Computed values

| Formula | System | Theory | Remark | Result |
|---|---|---|---|---|
| N vacancy close to the GaN(0001)/Al₂O₃ interface | 0.9 Å into the GaN from interface 2, the N face, (000-1), of GaN against Al2O3, total charge +2, reaction: H in the N vacancy → the vacancy + H on a nearby anion | r²SCAN + harmonic transition-state theory | one path at one site in one model; only H's modes are counted; no tunnelling; not checked against measurements | forward kinetic isotope effect, k_H/k_D, at 125 °C 1.3; forward kinetic isotope effect, k_H/k_D, at 400 °C 1.4 |
| regular Si-O bond near the interface of nitrided SiO2 on 4H-SiC(11-20) | 0.7 Å into the amorphous SiO2 from interface 1, total charge 0, reaction: Si-O + H2O → Si-OH + H-O | r²SCAN + harmonic transition-state theory | one path at one site in one model; may include a change elsewhere in the stack; only H's modes are counted; no tunnelling; not checked against measurements | forward kinetic isotope effect, k_H/k_D, at 125 °C 3.9; forward kinetic isotope effect, k_H/k_D, at 400 °C 2.5; kinetic isotope effect on the reverse rate constant, k_H/k_D, at 125 °C 3.4; kinetic isotope effect on the reverse rate constant, k_H/k_D, at 400 °C 2.3 |
| S vacancy near the a-SiO₂/monolayer-MoS₂ interface | 1.5 Å into the monolayer MoS2 from interface 1, total charge 0, reaction: the S vacancy + H2 → 2 H on its cations | r²SCAN+rVV10 + harmonic transition-state theory | one path at one site in one model; a lower spin state wasn't relaxed; only H's modes are counted; no tunnelling; not checked against measurements | forward kinetic isotope effect, k_H/k_D, at 125 °C 1.4; forward kinetic isotope effect, k_H/k_D, at 400 °C 1.5; kinetic isotope effect on the reverse rate constant, k_H/k_D, at 125 °C 1.0; kinetic isotope effect on the reverse rate constant, k_H/k_D, at 400 °C 1.0 |
| near-interface Si dangling bond with two Si and one O back-bonds at SiO₂ on Si-strained Si₀.₇₅Ge₀.₂₅(001) | 0.7 Å into the Si0.75Ge0.25 from interface 2, total charge 0, reaction: Si-H + HF → Si-F + H2 | r²SCAN + harmonic transition-state theory | one path at one site in one model; an end point may not be fully relaxed; only H's modes are counted; no tunnelling; not checked against measurements | forward kinetic isotope effect, k_H/k_D, at 125 °C 3.1; forward kinetic isotope effect, k_H/k_D, at 400 °C 2.2 |
| Si₂Ge≡Si• centre near the HfO₂/SiO₂/Si₀.₇₅Ge₀.₂₅(001) interface, Si₀.₇₅Ge₀.₂₅ pseudomorphically strained to Si | 0.4 Å into the Si0.75Ge0.25 from interface 1, the upper (001) face of Si0.75Ge0.25 against SiO2, total charge +1, reaction: Si-H + H in a bond of the channel → bare Si + H2 | r²SCAN + harmonic transition-state theory | one path at one site in one model; the reactants have a lower arrangement; only H's modes are counted; no tunnelling; the same calculation in HSE06 missed its lab check | forward kinetic isotope effect, k_H/k_D, at 125 °C 1.9; forward kinetic isotope effect, k_H/k_D, at 400 °C 1.6 |
| an O vacancy near the interface of amorphous Al2O3 on ZnO(11-20) | 5.3 Å into the amorphous Al2O3 from interface 1, total charge +1, reaction: H in the O vacancy → the vacancy + H on a nearby anion | r²SCAN + harmonic transition-state theory | one path at one site in one model; only H's modes are counted; no tunnelling; not checked against measurements | forward kinetic isotope effect, k_H/k_D, at 125 °C 1.5; forward kinetic isotope effect, k_H/k_D, at 400 °C 1.4 |
| O vacancy near the a-Al₂O₃/c-In₂O₃(001) (bixbyite) interface | 0.1 Å into the amorphous Al2O3 from interface 1, total charge +1, reaction: H in the O vacancy → the vacancy + H on a nearby anion | r²SCAN + harmonic transition-state theory | one path at one site in one model; only H's modes are counted; no tunnelling; not checked against measurements | forward kinetic isotope effect, k_H/k_D, at 125 °C 2.0; forward kinetic isotope effect, k_H/k_D, at 400 °C 1.6; kinetic isotope effect on the reverse rate constant, k_H/k_D, at 125 °C 5.3; kinetic isotope effect on the reverse rate constant, k_H/k_D, at 400 °C 2.7 |
| a regular Si-N bond near the interface of Si3N4 on the polar faces of GaN | 1.1 Å into the amorphous Si3N4 from interface 2, the N face, (000-1), of GaN against Si3N4, total charge 0, reaction: Si-N + H2 → Si-H + H-N | r²SCAN + harmonic transition-state theory | one path at one site in one model; the bonds that change differ from those named; only H's modes are counted; no tunnelling; not checked against measurements | forward kinetic isotope effect, k_H/k_D, at 125 °C 1.1; forward kinetic isotope effect, k_H/k_D, at 400 °C 1.4; kinetic isotope effect on the reverse rate constant, k_H/k_D, at 125 °C 2.2; kinetic isotope effect on the reverse rate constant, k_H/k_D, at 400 °C 1.7 |
| O vacancy in the vicinity of the a-InGaZnO₄/a-SiO₂ interface (model no. 2) | 2.3 Å into the amorphous InGaZnO4 from interface 1, total charge +2, reaction: H in the O vacancy + H on a nearby anion → the vacancy + H2 | r²SCAN + harmonic transition-state theory | one path at one site in one model; an end point may not be fully relaxed; may include a change elsewhere in the stack; the reactants have a lower arrangement; only H's modes are counted, with one too many at the saddle; no tunnelling; not checked against measurements | forward kinetic isotope effect, k_H/k_D, at 125 °C 1.6; forward kinetic isotope effect, k_H/k_D, at 400 °C 1.2 |
| an O vacancy near the interface of amorphous Al2O3 on amorphous InGaZnO4 | 0.4 Å into the amorphous Al2O3 from interface 2, total charge +2, reaction: H in the O vacancy + H on a nearby anion → the vacancy + H2 | r²SCAN + harmonic transition-state theory | one path at one site in one model; only H's modes are counted, with one too many at the saddle; no tunnelling; not checked against measurements | forward kinetic isotope effect, k_H/k_D, at 125 °C 2.2; forward kinetic isotope effect, k_H/k_D, at 400 °C 1.5 |
| a-Al₂O₃/a-InGa₃Zn₂O₈ interface with a nearby oxygen vacancy | 5.1 Å into the amorphous Al2O3 from interface 2, total charge +2, reaction: H in the O vacancy + H on a nearby anion → the vacancy + H2 | r²SCAN + harmonic transition-state theory | one path at one site in one model; the reactants have a lower arrangement; only H's modes are counted; no tunnelling; not checked against measurements | forward kinetic isotope effect, k_H/k_D, at 125 °C 3.0; forward kinetic isotope effect, k_H/k_D, at 400 °C 2.1 |
| near-interface V_O at Si(001)/SiO₂, interface model 2 | 0.3 Å into the amorphous SiO2 from interface 1, total charge +1, reaction: among the atoms of Si-H-Si, a step that breaks Si-H and forms Si-Si and O-H | r²SCAN + harmonic transition-state theory | one path at one site in one model; a more direct path may be much lower; only H's modes are counted; no tunnelling; not checked against measurements | forward kinetic isotope effect, k_H/k_D, at 125 °C 3.1; forward kinetic isotope effect, k_H/k_D, at 400 °C 2.0; kinetic isotope effect on the reverse rate constant, k_H/k_D, at 125 °C 4.7; kinetic isotope effect on the reverse rate constant, k_H/k_D, at 400 °C 2.4 |